1. Mg$_{2}$SnGeN$_{4}$ (Pmn2$_{1}$): DFT-HSE06 volume per atom 12.7 Å³/atom